Ta2WMo2 [Fmmm], (010) surface, 9.1 Å film by r2SCAN meta-GGA => surface energy 2.85 J/m2
TiMo(010) slab [Cmmm, No. 65], 6.9 Å film by r2SCAN meta-GGA => work function 4.74 eV
Zr2NbCN2(010) slab [Imm2, No. 44], 6.8 Å film by r2SCAN meta-GGA => work function 2.70 eV
Li2O [Fm-3m], Pb substituting for Li, 1 in 16 by DFT (PBEsol) => lattice constant a 4.842 Å, mean distance from the doped site to its 4 nearest neighbours 2.339 Å, change in volume per atom 17.75 %
NiCuAl [P3m1, No. 156] by EAM (force field) (remark: doubtful: it relaxed to a cell whose proportions differ from the given one's by over 8%) => volume 13.0 Å³/atom
Y2TaNbO8 [C2], Hf substituting for Y (site 2 of 2), 1 in 4 by revPBE => net spin moment of the cell 1 μB, largest spin moment on one atom 0.180 μB
Zintl phase NaTl(001) slab, 5.8 Å film by DFT (PBE) (remark: doubtful) => density of states within about 0.2 eV of the Fermi level 1.003 states/eV per atom
Sc2AlN3 [P-3m1], (10-10) surface, 8.1 Å film by DFT-LDA => ionization potential 4.05 eV
L10 NiFe(110) slab [P4/mmm, No. 123], 7.0 Å film by DFT (PBEsol) => surface energy 2.76 J/m2
β-NaFeO2-type ZnGeN2(100) slab, 10.9 Å film by DFT (PBEsol) => ionization potential 5.55 eV
Sn2SeTe [R-3m], (11-20) surface, 4.3 Å film by DFT (PBEsol) => surface energy 0.25 J/m2
PbSnS3 [R3m, No. 160], under +0.8% of biaxial strain in the (0001) plane (on the ordered crystal's own axes) by rev-vdW-DF2 => density of states within about 0.4 eV of the Fermi level 0.234 states/eV per atom